DFT results

single W adatom on the Al_0.75Ru_0.25 top layer of Al(111); r2SCAN+rVV10 (remark: the adatom is metastable, as it's lower once it enters or rearranges the surface; the adatom is partly embedded, or the surface buckles under it; probably depends on the cell's size; functionals disagree on its spin; the added element's arrangement is assumed); energy change on swapping places with a surface atom: -2.392 eV
beta-silicon nitride, carbon–titanium complex (C(Si)–Ti(Si)), charge +1, spin 1/2, about C1 symmetry, nucleus: N with 3 Si at 1.74 to 1.75 Å, 2.81 Å from the atom with the most spin; PBEsol on HSE06 geometries; a_iso(¹⁴N): 4.51 MHz; dipolar hyperfine coupling T of ¹⁴N (A∥ = A_iso + 2T): 4.36 MHz; e²Qq/h (¹⁴N): -1.58 MHz; spin density integrated over the atom's Voronoi cell: 0.081 electrons
Pb2ZrTiO6 (R3m), Pd on Zr's site; r2SCAN with HSE06 band edges (remark: less sure for a partly filled d or f shell; the host's gap is unsure); ε(0/-2) − Ev: 1.80 eV; Ec − ε(0/-2): 2.08 eV; ε(-2/-4) − Ev: 2.29 eV; Ec − ε(-2/-4): 1.59 eV
(001) CuCl2 surface, reaction Cu(SMe2)* + 2 Cl* → Cu vacancy + CuCl2(SMe2)(g) at a top Cu atom (originally bonded to 4 Cl), surface unit cell of 1.67 nm²; rev-vdW-DF2//r2SCAN+rVV10 (remark: not checked against measurements; a lower magnetic state may exist; a state may be metastable; its electronic state is in doubt); desorption energy of the volatile etch product: 2.22 eV
SrTiO3 (perovskite, 8 f.u. cell, 4 Ca in place of Sr), +2% biaxially strained (111) film, modeled by one quasi-random P1 supercell; r2SCAN+rVV10 (remark: not checked against measurements); effective number of nearest neighbors around Ca: 8; maximum displacement d_max of Ca from its ideal site: 0.53 Å; average length of the bonds to titanium: 1.943 Å; minimum Ti bond distance d_min: 1.808 Å; effective number of nearest neighbors around Ti: 5.4; maximum displacement d_max of Ti from its ideal site: 0.23 Å
polar orthorhombic (Pca21) ZrO2 with Be on 3.12% of the cation sites and compensating vacancies on 1.56% of the O sites, (111) film at -2% biaxial strain, one quasi-random Zr31BeO63 cell, uniform polarization reversal with oxygen crossing the cation planes, through Pbcm; LDA (remark: the same calculation in r2SCAN+rVV10 missed its lab check; real films switch at far lower fields); Ec,int from the path's maximum slope, forward direction: 19.0 MV/cm; intrinsic switching field from the maximum slope of the energy path, backward: 11.3 MV/cm
amorphous In-Zn-O with In:Zn = 2:1, Zn atom (bonded to 4 O; 3.34 Å from the defect) at an O vacancy holding one H (charge -1; as H on metal; the missing O was bonded to 2 In and 2 Zn; nearest metals Zn at 1.8 Å, In at 1.8 Å, Zn at 2.3 Å, In at 2.3 Å and Zn at 3.3 Å); r2SCAN (remark: such values missed their lab check; a learned potential made the glass; the structure isn't a minimum in HSE06; it may ionize in a larger cell; metals trap two of the electrons, and in HSE06 such forms are almost never as stable as charge +1; the sign means little, as η is near 1); C_Q (e²qQ/h) of ⁶⁷Zn: 21.7 MHz; quadrupole asymmetry parameter η: 0.95
4H-silicon carbide, boron–magnesium complex (B(Si)–Mg(Si)), 4H polytype, charge -2, C1 symmetry, local vibrational mode: the highest of 3, mostly of atoms other than the defect's B, in a phonon gap; r2SCAN; fraction of the mode's kinetic energy on a C atom 1.76 Å from the defect's B atom: 0.27; fraction of the mode's kinetic energy on a C atom 1.77 Å from the defect's B atom: 0.23; fraction of the mode's kinetic energy on a C atom 1.80 Å from the defect's B atom: 0.07; KE(defect B)/KE(mode): 0.07
Al3Zr (zirconium trialuminide) (I4/mmm, no. 139), unsupported (001) film with a thickness of 2.8 nm, made, D0_23 structure, 19-layer slab, both surfaces Al-terminated, cut plane 2.14 Å above the next mixed Al/Zr layer; r2SCAN (remark: this method missed its lab check on elements' work functions); work function: 4.18 eV
HfZrO4 (Pc), W on Hf's site next to interstitial H, polar orthorhombic phase, Hf and Zr in alternate (001) planes, charge -1, spin 1, about C1 symmetry, nucleus: Zr with 7 O at 2.04 to 2.26 Å, 3.41 Å from the atom with the most spin; DD-PBE0 on HSE06 geometries (remark: not checked against measurements); CQ(⁹¹Zr): 22.7 MHz
gaseous Zr(tBu)(OMe)3⁻, doublet, anion of: (tert-butyl)trimethoxozirconium; ωB97X-D3(BJ) (remark: the ion is at best metastable); Zr Hirshfeld charge: 0.48 e; sum of Hirshfeld atomic charges over the CMe₃ group: -0.41 e; Hirshfeld partial charge of each methoxide ligand: -0.36 e; unpaired spin population on zirconium from Hirshfeld analysis: 0.79; Hirshfeld spin population on the tert-butyl ligand: 0.06; min Hirshfeld ρ_spin(OMe) over individual ligands: 0.03
cubic BAs (F-43m), Si on As's site next to interstitial H, charge 0, Cs symmetry; PBEsol at r2SCAN's lattice; H–B bond length at the defect (64-site supercell, single k-point): 1.234 Å; Si–H bond length at the defect (64-site supercell, single k-point): 1.609 Å
wet-etch step in which HCl in water breaks the Al-O bond of the Al2O3 cluster model Al(OH)2(H2O)-OAl(OH)2(H2O), 3 additional explicit water molecules, 1 M preassociated etchant, incoming ligand binds to the metal first; LC-ωPBE-D3(BJ)/SMD//B3LYP-D4 (remark: this method missed its lab check; the vibrations don't confirm a saddle; includes the metal's uptake of water; the metal may hold too few waters; forms with a further bridge, which can be much lower, were left out); ΔG of TS2 vs. separated reactants (Al–O cleavage, 25 °C): -1.2 kJ/mol
bulk BaF2 (Fm-3m), etch reaction BaF2(s) + PMe3(g) → BaF2(PMe3)(g); RPBE//r2SCAN+rVV10 (remark: only r2SCAN+rVV10 has a lab check's verdict); ΔE_overall per atom removed: 2.45 eV
a bilayer of SnSSe (Se-Sn-S from the bottom) on GaSe sliding from AbbA BaC to AbbA CbA stacking, sites lettered from the bottom, anions in capitals, strained to a common lattice; r2SCAN+rVV10 (remark: not checked against measurements); interlayer binding energy (in AbbA BaC stacking): 15.37 meV/Å²; energy barrier for sliding out of AbbA BaC stacking: 14.63 meV per unit cell; sliding barrier per area (out of AbbA BaC stacking): 1.205 meV/Å²; barrier to slide out of AbbA CbA stacking: 14.11 meV per unit cell
aqueous conversion of [Ru(NH3)3(H2O)4]⁴⁺ (capped trigonal prismatic, singlet) to [Ru(NH3)3(H2O)3]⁴⁺ (octahedral, triplet), reaction balanced with liquid water; ωB97M-V/SMD//B3LYP-D4 with no outer waters (remark: not checked against measurements); standard-state Gibbs free energy change (25 °C): -20.1 kJ/mol